Fe3Ir(0001) slab [R-3m], 5.1 Å slab; r²SCAN; theoretical band gap Eg: 0.00 eV
GeSi2(110) slab [I4_1/amd], H-terminated 9.6 Å slab; HSE; theoretical band gap Eg: 1.92 eV